DFT results

[r2SCAN] a-InGaZnO4, O atom (bonded to 3 Ga; 2.86 Å from the defect) at interstitial H (charge +1; as a hydroxyl; nearest metals Ga at 2.5 Å, Ga at 2.5 Å, In at 2.8 Å, In at 2.8 Å and Ga at 3.2 Å) (remark: not checked against measurements; a learned potential made the glass; includes a lasting rearrangement of the glass; without the cell's charged background, about 0.2 eV higher per unit of positive charge; with the core hole its sign may differ): initial-state O 1s binding-energy shift (relative to its element's mean in the defect-free film) = 0.69 eV, initial-state O 1s binding-energy shift (relative to the same atom without the defect) = 0.64 eV
[r2SCAN] a-In2O3, O atom (bonded to 4 In; 3.20 Å from the defect) at interstitial H (charge -1; as a hydroxyl; nearest metals In at 2.5 Å, In at 2.6 Å, In at 2.6 Å, In at 2.7 Å and In at 3.0 Å) (remark: not checked against measurements; a learned potential made the glass; it may ionize in a larger cell; metals trap two of the electrons, and in HSE06 such forms are almost never as stable as charge +1; includes a lasting rearrangement of the glass; without the cell's charged background, about 0.2 eV higher per unit of positive charge; with the core hole its sign may differ): initial-state O 1s binding-energy shift (relative to its element's mean in the defect-free film) = 0.15 eV, initial-state O 1s binding-energy shift (relative to the same atom without the defect) = -0.33 eV
[r2SCAN] a-Ga-Zn-O (cation ratio Ga:Zn = 1:1), O atom (bonded to 3 Ga and 1 Zn; 3.84 Å from the defect) at an O vacancy (charge +2; the missing O was bonded to 2 Ga and 1 Zn; nearest metals Zn at 1.8 Å, Ga at 2.0 Å, Ga at 2.4 Å, Ga at 3.0 Å and Zn at 3.2 Å) (remark: not checked against measurements; a learned potential made the glass; without the cell's charged background, about 0.2 eV higher per unit of positive charge; with the core hole its sign may differ): initial-state O 1s binding-energy shift (relative to its element's mean in the defect-free film) = 0.49 eV, initial-state O 1s binding-energy shift (relative to the same atom without the defect) = 0.37 eV
[r2SCAN] a-InGaZnO (In:Ga:Zn = 1:3:6), O atom (bonded to 2 Ga and 1 Zn; 2.88 Å from the defect) at an O vacancy holding one H (charge -1; as H on metal; the missing O was bonded to 1 In, 1 Ga and 2 Zn; nearest metals Zn at 1.6 Å, Zn at 1.8 Å, Ga at 2.2 Å, In at 2.3 Å and Zn at 2.6 Å) (remark: not checked against measurements; a learned potential made the glass; it may ionize in a larger cell; metals trap two of the electrons, and in HSE06 such forms are almost never as stable as charge +1; without the cell's charged background, about 0.2 eV higher per unit of positive charge; with the core hole its sign may differ): initial-state O 1s binding-energy shift (relative to its element's mean in the defect-free film) = 0.14 eV, initial-state O 1s binding-energy shift (relative to the same atom without the defect) = 0.12 eV